Calculated properties

At the r²SCAN+rVV10 level, SiMe3Cl adsorbed on hydroxylated α-Al2O3(0001), with 15.3 bridging OH per nm² (adsorbed without dissociation, 0.73/nm²) (remark: not checked against measurements) shows an adsorption energy (negative if bound) of -0.54 eV.